DFT results

According to GLLB-SC, GeSiN2O (Cc) has an electron effective mass of 0.44 m_e.

At the PBE level, zinc-blende ZnTe shows an electron effective mass of 0.08 m_e. Measurements on it find an electron mass of 0.12 m_e (average weighted mass).